Calculated properties

Formula; Case; Functional; Remark; Average indium–host bond length in the first atomic layer of the surface [Å]; Mean In–host bond distance with In in the 2nd atomic layer [Å]; ⟨d(In–host)⟩ for In in atomic layer 3 [Å]; Mean length of the In atom's bonds to the host (in the fourth atomic layer) [Å]; Mean In-host bond distance (In in the 6th atomic layer) [Å]; Mean length of the In atom's bonds to the host (in the top atomic layer, without that site's Cl) [Å]
Si(110) surface with Cl termination; neutral In atom on Si's site, 1.25 nm² cell; r2SCAN+rVV10; includes the strain of a crowded layer; 2.62; 2.55; 2.54; 2.54; 2.53; 2.50